DFT results

m-HfO2 (111) slab in vacuum (P21/c, 5 cation layers), with 2 H2O taken up on each face per 49 Å² cell by PBEsol on r2SCAN+rVV10 geometries (remark: the same calculation in r2SCAN+rVV10 missed its lab check) -> surface energy per unit area (mean of both faces, relative to the crystal and free H2O at 0 K) 0.3 J/m2, ΔE_ads per H2O vs. the bare slab (exothermic if negative) -1.675 eV
a free-standing (111) film of 5 cation layers cut from monoclinic (P21/c) Hf0.5Zr0.5O2, Hf and Zr in alternate planes, with 1 × (3 O replaced by 2 N) on each face per 49 Å² cell by r2SCAN+rVV10 (remark: not checked against measurements) -> surface energy per unit area (mean of both faces, relative to the crystal and free NH3 and H2O at 0 K) 3.4 J/m2, relative energy ΔE with the bulk m-phase (P21/c) and isolated NH3 and H2O at 0 K as reference states 1036.7 meV per cation, reaction energy ΔE of the bare slab with NH3, giving off H2O, per 3 O removed and 2 N incorporated (ΔE < 0 favourable) 5.342 eV, size of the vacuum-level shift from one face to the other 0.08 eV, change in ionization potential relative to the bare film (from the bulk VBM, averaged over both surfaces) -0.72 eV
freestanding ZrO2 membrane with (100) faces and 6 cation layers, derived from the polar oIII polymorph (Pca2_1), polar axis c, 2×1 cell, bare by HSE06 on r2SCAN+rVV10 geometries (remark: not checked against measurements) -> surface energy per unit area (mean of both faces) 1.4 J/m2, E − E(bulk monoclinic P21/c) 430.2 meV per cation, polymorph energy of the bulk from which the slab was cut, measured from the monoclinic (P21/c) bulk 62.7 meV per cation, size of the vacuum-level shift from one face to the other 0.00 eV